First-principles data

Calculations on the band of the Si-O stretch of O bonded to Hf and Si (mixed with the Hf-O stretch of O bonded to Hf and Si; one mode per cell) at the reacting site after the step O-Hf(C5H5)(NMe2)2* → O-HfH(C5H5)(NMe2)* + MeN=CH2 (earlier: HfCp(NMe2)3 binds at O-H and loses NMe2 as HNMe2) on hydroxylated α-cristobalite SiO$_2$(101) (single silanols, 4.9 OH/nm²) (1.6 nm² supercell) with PBEsol (remark: not checked against measurements; the product may have lower forms; rough, from few k-points) yield an IR band intensity per simulation cell (sum over both field directions parallel to the surface) of 150 km/mol.